compound; symmetry; method; volume [Å³/atom]
orthorhombic yttrium bismuth osmium oxide Y2BiOsO8; Cmmm; r²SCAN; 14.0
TlMgGaF6; Imma; r²SCAN; 14.6
Ca2NiB10; Pbam; r²SCAN; 10.0
monoclinic Ba-Ag-Ga compound Ba2Ag5Ga4; C2/m; r²SCAN; 24.1